alpha-Al₂O₃, V_O–V_O center, charge -1, spin 1/2, about Ci symmetry, nucleus: O with 4 Al at 1.86 to 1.96 Å, 3.84 Å from the atom with the most spin, mean of 2 alike by r2SCAN on HSE06 geometries (remark: in a test radical the isotropic part was over 25% off the all-electron value) => isotropic hyperfine parameter a for ¹⁷O -15.2 MHz, electron–nuclear dipolar coupling constant T for ¹⁷O (A∥ = A_iso + 2T) -1.15 MHz
aqueous conversion of [Zr(NH2O)(OH)3(H2O)2] (pentagonal bipyramidal, singlet, ligand bound by 1 O on N and 1 amine N) to [Zr(NH2OH)(OH)4(H2O)] (octahedral, singlet, ligand bound by 1 O on N, protonated at amine N), balanced by liquid water; ligand, in any protonation state: hydroxylamine by ωB97M-V/SMD//B3LYP-D4 with 12 explicit outer waters and a learned potential's vibrations (remark: not checked against measurements; unsure by about 10 kJ/mol) => standard free energy change ΔG° at 25 °C 4.0 kJ mol⁻¹